We ran PBEsol on r2SCAN geometries on amorphous Cu<sub>50</sub>Ta<sub>50</sub> with one Ta atom replaced by Zn (mean value over the sites sampled) (remark: the same calculation in r2SCAN missed its lab check; a learned potential made the glass; only 2 sites gave a value; sites were chosen for an easy hop of the host's atom) and found that its ΔE<sub>a</sub> vs Ta self-diffusion, vacancy hop (barrier difference − binding) is -0.14 eV.